First-principles data

Ga2HfY2 (100) surface in P4/mbm, 10.9-Å-thick slab
functional: HSE12s
remark: doubtful: it includes the strain energy of another functional's geometry
surface energy σ: 1.75 J/m2